Simulation summary

## C11H11NO2 [P2_1/m, no. 11]
r²SCAN+rVV10 results
nearest-neighbour C–H distance: 1.08 angstrom
nearest-neighbour C–O distance: 1.21 angstrom
nearest-neighbour C–N distance: 1.29 angstrom
C–C nearest-neighbor distance: 1.38 angstrom

## Ag1 Fr1 Mg1 S2 [Cmme, no. 67]
r²SCAN+rVV10 results
nearest-neighbour Ag–S distance: 2.37 angstrom
nearest-neighbour Mg–S distance: 2.46 angstrom
nearest-neighbour Fr–S distance: 3.62 angstrom

## Ni3 Pd5 [Cmmm, no. 65]
DFT-r2SCAN results
nearest-neighbour Ni–Pd distance: 2.57 angstrom
Pd–Pd nearest-neighbor distance: 2.67 angstrom

## Nb(AsF6)F4 [P-1]
r²SCAN+rVV10 results
nearest-neighbour As–F distance: 1.69 angstrom
nearest-neighbour Nb–F distance: 1.81 angstrom

## B1 N2 Zr4 [Cmcm, no. 63]
DFT-r2SCAN results
nearest-neighbour Zr–N distance: 2.24 angstrom
nearest-neighbour Zr–B distance: 2.41 angstrom

## Bi5 Pd1 Sr8 [I-4, no. 82]
r²SCAN+rVV10 results
nearest-neighbour Sr–Pd distance: 3.22 angstrom
nearest-neighbour Sr–Bi distance: 3.33 angstrom

## Pd1 Rh2 S4 [Fd-3m, no. 227]
DFT-r2SCAN results
nearest-neighbour Pd–S distance: 2.34 angstrom
nearest-neighbour Rh–S distance: 2.37 angstrom

## Co4 Hf1 Pd1 [F-43m, no. 216]
DFT-r2SCAN results
Co–Co nearest-neighbor distance: 2.39 angstrom
nearest-neighbour Co–Pd distance: 2.81 angstrom
nearest-neighbour Hf–Co distance: 2.81 angstrom

## Ga2 Nb1 Pt1 [P4/mmm, no. 123]
DFT-r2SCAN results
nearest-neighbour Nb–Ga distance: 2.77 angstrom
nearest-neighbour Pt–Ga distance: 2.77 angstrom

## Nb2 Ta1 Zr1 [P4/mmm, no. 123]
DFT-r2SCAN results
nearest-neighbour Ta–Nb distance: 2.84 angstrom
nearest-neighbour Zr–Nb distance: 3.02 angstrom

## Pt3 Rh1 Si4 Sr2 [P-4m2, no. 115]
DFT-r2SCAN results
nearest-neighbour Pt–Si distance: 2.45 angstrom
nearest-neighbour Rh–Si distance: 2.47 angstrom
nearest-neighbour Sr–Pt distance: 3.22 angstrom

## CaMgGe2O6 [C2/c]
DFT-r2SCAN results
nearest-neighbour Ge–O distance: 1.71 angstrom
nearest-neighbour Mg–O distance: 2.06 angstrom
nearest-neighbour Ca–O distance: 2.36 angstrom

## Nb1 Ti1 Zr6 [I4/mmm, no. 139]
DFT-r2SCAN results
nearest-neighbour Zr–Nb distance: 2.96 angstrom
nearest-neighbour Zr–Ti distance: 2.96 angstrom
Zr–Zr nearest-neighbor distance: 3.16 angstrom

## Am1 Au1 K1 Se3 [Cmcm, no. 63]
r²SCAN+rVV10 results
nearest-neighbour Au–Se distance: 2.53 angstrom
nearest-neighbour Am–Se distance: 2.86 angstrom
nearest-neighbour K–Se distance: 3.30 angstrom

## C5H6N4OS [C2/c, no. 15]
r²SCAN+rVV10 results
nearest-neighbour H–O distance: 0.98 angstrom
nearest-neighbour H–N distance: 1.04 angstrom
nearest-neighbour C–H distance: 1.08 angstrom
nearest-neighbour C–N distance: 1.31 angstrom
nearest-neighbour C–S distance: 1.68 angstrom

## HfZr3Pd2 [P4mm]
DFT-r2SCAN results
nearest-neighbour Hf–Pd distance: 2.86 angstrom
nearest-neighbour Zr–Pd distance: 2.89 angstrom

## CaSc3Ga4 [P4/mmm]
DFT-r2SCAN results
nearest-neighbour Sc–Ga distance: 2.90 angstrom
nearest-neighbour Ca–Ga distance: 3.00 angstrom

## Ag3 Br7 Pu1 [Cm, no. 8]
r²SCAN+U results
nearest-neighbour Ag–Br distance: 2.62 angstrom
nearest-neighbour Pu–Br distance: 2.76 angstrom

## Ag1 Cl6 Sr1 Y1 [P-31c, no. 163]
r²SCAN+rVV10 results
nearest-neighbour Y–Cl distance: 2.64 angstrom
nearest-neighbour Ag–Cl distance: 2.74 angstrom
nearest-neighbour Sr–Cl distance: 2.89 angstrom

## B4 Pb1 S7 [Pmn2_1, no. 31]
DFT-r2SCAN results
nearest-neighbour B–S distance: 1.89 angstrom
nearest-neighbour Pb–S distance: 2.89 angstrom

## Br4 Fr2 Np1 O2 [P2_1/c, no. 14]
r²SCAN+U results
nearest-neighbour Np–O distance: 1.76 angstrom
nearest-neighbour Np–Br distance: 2.82 angstrom
nearest-neighbour Fr–O distance: 3.36 angstrom

## Ba1 Pd1 Zn1 [P2_13, no. 198]
DFT-r2SCAN results
nearest-neighbour Pd–Zn distance: 2.50 angstrom
nearest-neighbour Ba–Pd distance: 3.16 angstrom

## Ag5 Sr6 Zn1 [Cmmm, no. 65]
DFT-r2SCAN results
nearest-neighbour Sr–Ag distance: 3.35 angstrom
nearest-neighbour Sr–Zn distance: 3.36 angstrom

## La2 O2 Sb3 Sr4 [I4/mmm, no. 139]
r²SCAN+rVV10 results
nearest-neighbour La–O distance: 2.31 angstrom
nearest-neighbour Sr–O distance: 2.53 angstrom
nearest-neighbour Sr–Sb distance: 3.31 angstrom
nearest-neighbour La–Sb distance: 3.36 angstrom